compound; space group; system; theory; result
La₂Y₃Pd₂; #2; -; DFT (PBEsol); "a 3.684 Å; length of lattice vector b 6.544 Å; length of lattice vector c 8.612 Å; mass per unit volume 6.662 g cm⁻³; average nearest-neighbor distance ⟨dNN⟩ 2.927 Å; average bond length from Pd to its 7 closest atoms 2.950 Å"
Rb₂Li₂ThO₄; #12; S incorporated on the O sublattice (S_O) (4-fold site), 1 in 16; DFT (r2SCAN); "a 13.06 Å; length of lattice vector b 3.640 Å; length of lattice vector c 6.780 Å; mean dopant–neighbour distance over the 4 closest atoms 2.469 Å; relative variation of the volume per atom 4.369 %"
ordered CaSe₀.₂₅Te₀.₇₅; #65; -; DFT (r2SCAN); "a 8.879 Å; length of lattice vector b 12.54 Å; length of lattice vector c 4.433 Å"
CoTe; P4/nmm; -; r2SCAN+rVV10; "a 3.711 Å; length of lattice vector c 6.042 Å"
MoSn₃S₄Te₄; #8; -; DFT (r2SCAN); "a 13.38 Å; length of lattice vector b 8.099 Å; length of lattice vector c 7.841 Å"
TaNb₅C₃; #146; -; DFT (r2SCAN); "a 5.420 Å; length of lattice vector c 14.93 Å"
Ti₄C₂PSe; #187; Si incorporated on the C sublattice (Si_C), 1 in 8; DFT (r2SCAN); "a 3.279 Å; length of lattice vector c 11.56 Å; mean dopant–neighbour distance over the 6 closest atoms 2.377 Å; relative variation of the volume per atom 3.480 %"
Sr3Al2As4; C2/c; Ni substituting for Al, 1 in 8; DFT (r2SCAN); "a 13.58 Å; length of lattice vector b 10.49 Å; length of lattice vector c 6.756 Å; mean dopant–neighbour distance over the 4 closest atoms 2.431 Å; relative variation of the volume per atom -0.993 %"
HfO2; P42/nmc; -; hybrid DFT (HSE06); "a 3.556 Å; length of lattice vector c 5.152 Å"
InGa₂Al₃P₆; #115; Pb incorporated on the Ga sublattice (Pb_Ga), 1 in 4; DFT (r2SCAN); "a 3.957 Å; length of lattice vector c 16.85 Å; mean dopant–neighbour distance over the 4 closest atoms 2.684 Å; relative variation of the volume per atom 3.432 %"
Pd₂Cu; #139; -; DFT (r2SCAN); "a 2.733 Å; length of lattice vector c 11.09 Å"
ordered In₀.₂₅Al₀.₇₅Sb; #8; -; hybrid DFT (HSE06); "a 14.68 Å; length of lattice vector b 4.425 Å; length of lattice vector c 7.670 Å; mass per unit volume 4.621 g cm⁻³; average nearest-neighbor distance ⟨dNN⟩ 2.684 Å; angle between the a and c axes of the conventional cell 99.99 °"
RbLiCdS2; C2/m; -; hybrid DFT (HSE06); "a 13.33 Å; length of lattice vector b 4.245 Å; length of lattice vector c 9.355 Å; mass per unit volume 3.417 g cm⁻³; average nearest-neighbor distance ⟨dNN⟩ 2.659 Å; angle between the a and c axes of the conventional cell 98.93 °"
CaLaCo4Ge4; P4/mmm; -; DFT (r2SCAN); "a 3.980 Å; length of lattice vector c 10.41 Å"
Zr3Ti3NbN7; Cm; -; DFT (r2SCAN); "a 10.36 Å; length of lattice vector b 3.129 Å; length of lattice vector c 9.380 Å"
Ta₂NbN₃; #174; Pb incorporated on the Nb sublattice (Pb_Nb), 1 in 6; DFT (r2SCAN); "a 5.257 Å; length of lattice vector c 2.962 Å; mean dopant–neighbour distance over the 6 closest atoms 2.397 Å; relative variation of the volume per atom 3.230 %"